First-principles data

dehydrated a-SiO2 (strained, exposed Si sites, 1.4 free OH nm⁻²), C atom (in CO2; bonded to 2 O, and to O of the surface) of reacted CO2 (inserted into a surface Si-O bond), surface concentration Γ = 0.69 nm⁻² | r2SCAN on r2SCAN+rVV10 geometries (remark: one small patch, and a learned potential made the glass; the surface is metastable, as it has a lower form; other products may be lower; less sure, as electrons probably drifted into a level that the hole pulls down) | C Bader charge (core-hole state, incl. hole charge) 1.03 e | increase in the adsorbate's Bader electron population with the core hole (an overestimate of the charge transfer) 0.78